DFT results

rhombohedral B13C2 | r2SCAN | a_hex 5.646 angstrom | c-axis length of the hexagonal unit cell 12.091 angstrom
wurtzite GaN alloyed with Zn and W at 12.5% and 4.17% of the cation sites, respectively, 0 GPa, Ga40Zn6W2N48 quasirandom supercell, single configuration | HSE06 (remark: not checked against measurements) | unit-cell dimension a 3.212 angstrom | cell parameter c 5.202 angstrom